Simulation summary

At the r2SCAN+D3(BJ) level, Y2Rh2Zn in Immm shows a ΔEf of -0.82 eV/atom. At the r2SCAN level, a Pd3AuZn4(1 1 0) slab in P4/mmm (film 4.1 angstroms in thickness) shows a specific surface energy of 1.31 J/m^2. According to r2SCAN, a Ru3Pt2Ag(0 1 0) slab in Cm (film 4.1 angstroms in thickness) has a DOS near EF (about ±0.2 eV) of 1.424 states/eV per atom. According to HSEsol, NbWIrO9 in P3 has a DOS near EF (about ±0.4 eV) of 0.232 states/eV per atom. At the PET-OMat-S (machine-learned potential) level, the neutral Mn_{Co} defect in MnCoB2 in Pmc21 (32-atom cell, chemical potentials of the pure elements) shows an E_form of -0.47 eV. According to HSE06, a Hf5Fe4Zn(1 1 0) slab in P4/mmm (film 4.4 angstroms in thickness) has a DOS near EF (about ±0.2 eV) of 0.578 states/eV per atom. At the r2SCAN level, the Mo_{Ti} defect in TiNb2Al2 in P4/mbm (on 1 of 6 sublattice sites) shows an a-axis lattice constant of 6.963 Å, a lattice parameter c of 3.486 Å, a doped-site bond distance d_avg, averaged over the 14 nearest neighbours of 3.042 Å and a per-atom volume change ΔV/V0 of -0.637 %. According to r2SCAN, a neutral Mg vacancy in LiMgFeO3 in C2 (36-atom cell, from the pure elements) (remark: doubtful) has an E_form of 6.02 eV.